MgPd5Bi (P4/mmm, no. 123) was studied in DFT (r2SCAN), where its nearest neighbours (Pd–Bi) equals 2.76 Å, its nearest neighbours (Mg–Pd) equals 2.78 Å and its nearest neighbours (Pd–Pd) equals 2.78 Å.
La7Ga3 (P63mc) was studied in DFT (r2SCAN), where its nearest neighbours (La–Ga) equals 3.12 Å.
ScNiRhSn (F-43m) was studied in DFT (r2SCAN), where its nearest neighbours (Ni–Sn) equals 2.74 Å and its nearest neighbours (Sc–Rh) equals 2.74 Å.
Within DFT (r2SCAN), V2Co3Ni (Cmmm) is found to have a nearest neighbours (V–Co) of 2.41 Å and a nearest neighbours (Co–Ni) of 2.47 Å.
Ba4TiIr2O10 (Cmc21) was studied in DFT (r2SCAN), where its nearest neighbours (Ti–O) equals 1.79 Å, its nearest neighbours (Ir–O) equals 1.95 Å and its nearest neighbours (Ba–O) equals 2.61 Å.
Within DFT (r2SCAN), La2Pd8Sb (Amm2, no. 38) is found to have a nearest neighbours (Pd–Sb) of 2.48 Å, a nearest neighbours (Pd–Pd) of 2.69 Å and a nearest neighbours (La–Pd) of 2.95 Å.
Within DFT (r2SCAN), Rh2MoO6 (P-31m) is found to have a nearest neighbours (Mo–O) of 1.94 Å and a nearest neighbours (Rh–O) of 2.01 Å.
Within DFT (r2SCAN), HfTi3Rh6 (P21/m, no. 11) is found to have a nearest neighbours (Ti–Rh) of 2.45 Å and a nearest neighbours (Hf–Rh) of 2.73 Å.
Sr3Si4 (P42/mnm, no. 136) was studied in DFT (r2SCAN), where its nearest neighbours (Si–Si) equals 2.41 Å and its nearest neighbours (Sr–Si) equals 3.09 Å.
Sc2PTe (P63/mmc) was studied in DFT (r2SCAN), where its nearest neighbours (Sc–P) equals 2.64 Å and its nearest neighbours (Sc–Te) equals 2.97 Å.
Lu4NiGa12 (Im-3m) was studied in DFT (r2SCAN), where its nearest neighbours (Ni–Ga) equals 2.41 Å, its nearest neighbours (Ga–Ga) equals 2.75 Å and its nearest neighbours (Lu–Ga) equals 2.97 Å.
Within DFT (r2SCAN), NiCu (P4/nmm, no. 129) is found to have a nearest neighbours (Ni–Ni) of 2.42 Å and a nearest neighbours (Cu–Cu) of 2.49 Å.
Within DFT (r2SCAN), K(HF)2(AsF6) (C2/m) is found to have a nearest neighbours (H–F) of 0.95 Å, a nearest neighbours (As–F) of 1.74 Å and a nearest neighbours (K–F) of 2.75 Å.
Within r2SCAN+rVV10, Ce2USe4 (I-42d, no. 122) is found to have a nearest neighbours (U–Se) of 3.01 Å and a nearest neighbours (Ce–Se) of 3.02 Å.
Within DFT (r2SCAN), Sr2H3Br (P-3m1, no. 164) is found to have a nearest neighbours (Sr–H) of 2.42 Å, a nearest neighbours (H–H) of 2.64 Å and a nearest neighbours (Sr–Br) of 3.28 Å.
Within DFT (r2SCAN), YAuO2 (P63/mmc, no. 194) is found to have a nearest neighbours (Au–O) of 2.02 Å and a nearest neighbours (Y–O) of 2.28 Å.
LiAcPt2Si2 (P-3m1) was studied in DFT (r2SCAN), where its nearest neighbours (Pt–Si) equals 2.44 Å, its nearest neighbours (Li–Pt) equals 2.64 Å and its nearest neighbours (Ac–Si) equals 3.26 Å.
Within r2SCAN+rVV10, CaInTe2 (P4/mmm, no. 123) is found to have a nearest neighbours (Ca–Te) of 3.12 Å and a nearest neighbours (In–Te) of 3.12 Å.
Within DFT (r2SCAN), Ba6Sr2Cu7CoO24 (Pmm2, no. 25) is found to have a nearest neighbours (Co–O) of 1.73 Å, a nearest neighbours (Cu–O) of 1.81 Å, a nearest neighbours (Sr–O) of 2.59 Å and a nearest neighbours (Ba–O) of 2.73 Å.
Within DFT (r2SCAN), Ti5Si3O (P63/mcm, no. 193) is found to have a nearest neighbours (Ti–O) of 2.17 Å, a nearest neighbours (Ti–Ti) of 2.56 Å and a nearest neighbours (Ti–Si) of 2.58 Å.
Y5In3 (I4/mcm, no. 140) was studied in DFT (r2SCAN), where its nearest neighbours (In–In) equals 3.08 Å, its nearest neighbours (Y–Y) equals 3.08 Å and its nearest neighbours (Y–In) equals 3.16 Å.
Within r2SCAN+rVV10, HgGa2Po4 (I-4) is found to have a nearest neighbours (Ga–Po) of 2.73 Å and a nearest neighbours (Hg–Po) of 2.91 Å.
LaNiGa3 (I-4m2) was studied in DFT (r2SCAN), where its nearest neighbours (Ga–Ga) equals 2.49 Å, its nearest neighbours (Ni–Ga) equals 2.49 Å and its nearest neighbours (La–Ga) equals 3.25 Å.
AgPd6Se8 (R-3, no. 148) was studied in DFT (r2SCAN), where its nearest neighbours (Pd–Se) equals 2.49 Å and its nearest neighbours (Ag–Se) equals 2.62 Å.
VCuSn2 (P4/nmm, no. 129) was studied in DFT (r2SCAN), where its nearest neighbours (Cu–Sn) equals 2.61 Å, its nearest neighbours (Sn–Sn) equals 2.91 Å and its nearest neighbours (V–Sn) equals 2.98 Å.
Ca3Ga2Sn2 (C2/m) was studied in DFT (r2SCAN), where its nearest neighbours (Ga–Ga) equals 2.51 Å, its nearest neighbours (Ga–Sn) equals 2.68 Å and its nearest neighbours (Ca–Ga) equals 3.07 Å.
Sr2YGaS5 (Cmc21, no. 36) was studied in DFT (r2SCAN), where its nearest neighbours (Ga–S) equals 2.21 Å, its nearest neighbours (Y–S) equals 2.63 Å and its nearest neighbours (Sr–S) equals 2.98 Å.
La3Sb3N (C2/m, no. 12) was studied in r2SCAN+rVV10, where its nearest neighbours (La–N) equals 2.29 Å, its nearest neighbours (Sb–Sb) equals 2.82 Å and its nearest neighbours (La–Sb) equals 3.25 Å.
Within DFT (r2SCAN), Ce2Rh3Sn5 (Cmc21, no. 36) is found to have a nearest neighbours (Rh–Sn) of 2.65 Å, a nearest neighbours (Ce–Rh) of 2.75 Å and a nearest neighbours (Ce–Sn) of 3.21 Å.
Ba2Pd2Al (Fdd2, no. 43) was studied in DFT (r2SCAN), where its nearest neighbours (Pd–Al) equals 2.58 Å and its nearest neighbours (Ba–Pd) equals 3.27 Å.
Na3FeSe3 (P21/c) was studied in DFT (r2SCAN), where its nearest neighbours (Fe–Se) equals 2.37 Å and its nearest neighbours (Na–Se) equals 2.88 Å.
Within r2SCAN+rVV10, NaAgPuI6 (P312, no. 149) is found to have a nearest neighbours (Pu–I) of 3.00 Å, a nearest neighbours (Ag–I) of 3.03 Å and a nearest neighbours (Na–I) of 3.15 Å.